Calculated properties

According to hybrid DFT (HSE06), titanium substituting for germanium (TiGe) in α-quartz GeO2 (space group P3_121) (charge +1, spin 1/2, about C1 symmetry, nucleus: Ge with 4 O at 1.73 to 1.75 Å, 3.64 Å from the atom with the most spin) (remark: a lower, rearranged state exists) has a ⁷³Ge NQCC (eQV_zz/h) of -17.4 MHz, a η of 0.34, an atomic spin population (Voronoi partitioning) of -0.001 electrons and a site-projected net spin of p character (PAW sphere) of -0.001 electrons.
At the PBEsol on HSE06 geometries level, the hafnium-germanium pair (HfAl–GeAl) in corundum (Al2O3) (charge +1, spin 1/2, about C3 symmetry, nucleus: Ge with 3 O at 1.83 Å, part of the defect and with the most spin) (remark: this charge is never the stable one) shows a ⁷³Ge NQCC (eQV_zz/h) of 6.74 MHz and an atomic spin population (Voronoi partitioning) of 0.365 electrons.
At the DD-PBE0 on HSE06 geometries level, the zinc-germanium pair (ZnAl–GeAl) in w-AlN (charge +1, spin 1/2, about C1 symmetry, nucleus: Ge with 4 N at 1.83 to 1.88 Å, part of the defect, 3.76 Å from the atom with the most spin) shows a ⁷³Ge NQCC (eQV_zz/h) of 13.4 MHz and an atomic spin population (Voronoi partitioning) of -0.001 electrons.
At the hybrid DFT (HSE06) level, the titanium-germanium pair (TiGa–GeGa) in beta-Ga2O3 (space group C2/m) (charge +1, spin 1/2, on the Ga site with 4 O at a mean 1.84 Å and the Ga site with 6 O at a mean 2.00 Å, about C1 symmetry, nucleus: Ge with 4 O at 1.75 to 1.77 Å, part of the defect, 3.34 Å from the atom with the most spin) shows a ⁷³Ge NQCC (eQV_zz/h) of 20.3 MHz, a η of 0.88, an atomic spin population (Voronoi partitioning) of 0.004 electrons, a Ns↑ − Ns↓ in the atom's PAW sphere of 0.003 electrons and a site-projected net spin of p character (PAW sphere) of 0.002 electrons.